Calculated properties

Measurements on NiMnSb (F-43m) find a saturation moment per atom of 1.33 μB (C1_b half-Heusler). When half-Heusler NiMnSb (F-43m) is calculated with LDA, the net magnetic moment μ is 1.32 Bohr magnetons per atom.